Formula & System & Functional & avg. bond length (stretching bonds) [Å] \\
\hline
α-cristobalite SiO2(101) with 4.9 single silanols per nm² & band of the O-H stretch of weakly hydrogen-bonded OH bonded to Si (the higher in wavenumber of 2 such; 2 modes per cell) at the reacting site before the step O-HfCl3* + O → O-HfOCl2* + Cl (earlier: HfCl4 binds at O-H and loses Cl as HCl), 1.6 nm² cell & DFT-PBEsol & 0.978 \\